| formula | symmetry | theory | remark | result |
|---|---|---|---|---|
| NbTa2 | P-3m1 | PET-OMAD-S (machine-learned potential) | - | formation enthalpy -0.01 eV atom⁻¹ |
| AsNaZn | P4/nmm, tetragonal | DFT-PBEsol | without LO-TO splitting | highest phonon wavenumber at q = 0 (without LO–TO splitting) 226 cm-1 |